Simulation summary

hydroxylated α-Al2O3(0001), with 15.3 bridging OH per nm², F atom (bonded to Al; one of 3 alike) of intact adsorbed AlF3, coverage 0.73 per nm²
functional: PBEsol ΔSCF on r²SCAN+rVV10 geometries
remark: not checked against measurements
chemical shift ΔEb of the fluorine 1s binding energy relative to fluorine bonded to aluminum in AlF3 vapour: -3.16 eV

hydroxylated monoclinic HfO2(-111), with 2.3 terminal OH and 2.3 bridging OH per nm², F atom (bonded to Si, and to Hf of the surface; one of 2 alike) of intact adsorbed SiF4, coverage 0.76 per nm²
functional: PBEsol ΔSCF on r²SCAN+rVV10 geometries
remark: not checked against measurements
chemical shift ΔEb of the fluorine 1s binding energy relative to fluorine bonded to silicon in SiF4 vapour: -3.84 eV